Calculated properties

Task: estimate the PET-OMAD-S (machine-learned potential) result for a sheet of Ti2WSSe5.
Answer: heat of formation -0.9 eV atom⁻¹

Task: estimate the PBE+D3(BJ) result for WSSe in R3m.
Answer: unit-cell parameter a 3.220 Å, lattice parameter c 18.62 Å, crystallographic density Dx 8.784 g cm⁻³, ⟨dNN⟩ 2.453 Å and average layer spacing d_avg 6.208 Å

Task: estimate the PBEsol result for the (11-20) surface of Si2CGe in P3m1 (3.4 Å film).
Answer: surface energy σ 0.5 J/m^2

Q: What does r²SCAN give for an ultrathin sheet of bismuth bromide (BiBr3)?
A: The theoretical band gap Eg is 3.4 eV.

Q: What does PBE+D3 give for a sheet of GeSSe in P2/m (3 layers)?
A: The work function Φ is 5.5 eV.

Task: estimate the LDA result for substitutional lead on the aluminum site (Pb_Al) in GaAlAsSb in R3m (on 1 of 7 sublattice sites) (remark: doubtful: it includes the strain energy of another functional's geometry).
Answer: substitution energy 1.4 eV

Task: estimate the SCAN result for the (11-20) face of scandium aluminum nitride (Sc3AlN4) in R-3m (film thickness 6.3 Å) (remark: doubtful: it includes the strain energy of another functional's geometry).
Answer: surface energy σ 2.6 J/m^2

Task: estimate the PET-OMat-S (machine-learned potential) result for zirconium titanium carbide (Zr2TiC3) in Immm.
Answer: atomic volume 12 Å³/atom

Task: estimate the RPBE result for the (11-20) surface of GaAlBi2 in P3m1 (8.9 Å film).
Answer: theoretical band gap Eg 0.7 eV

Task: estimate the PBE result for the (10-10) surface of TiO in P-62m (7.1 Å film).
Answer: density of electronic states g(E) within roughly 0.2 eV on either side of the Fermi level 0.699 states/eV per atom

Q: What does PBE+D3 give for substitutional antimony on the tin site (Sb_Sn) in SnSi2O6 in C2 (on 1 of 4 sublattice sites)?
A: The net spin magnetic moment per cell is 1 μB and the largest on-site spin moment is 0.497 μB.

Q: What does PBE give for the (11-20) face of Y4CdAs4S in R3m (film thickness 4.5 Å)?
A: The surface energy σ is 0.2 J/m^2.

Task: estimate the PW91 result for substitutional tungsten on the molybdenum site (W_Mo) (site 1 of 2) in delta3-MoN (on 1 of 16 sublattice sites).
Answer: density of electronic states g(E) within roughly 0.4 eV on either side of the Fermi level 0.399 states/eV per atom

Task: estimate the PBEsol result for the (0001) surface of C40 VSi2 in P6422 (12.6 Å film).
Answer: ⟨dNN⟩ 2.468 Å, film thickness measured between the outermost atomic centers 10.65 Å and closest atom–atom distance 2.421 Å

Task: estimate the PBE+D3(BJ) result for neutral antimony on the tellurium site (Sb_Te) (site 1 of 4) in BiSb3Se2Te4 in Cm (30-site supercell, all Δμ = 0 relative to the elemental phases).
Answer: formation energy 0.9 eV

Q: What does WC give for the (100) face of GeSiO4 in Cmmm (film thickness 9.2 Å)?
A: The ionization potential is 7.8 eV.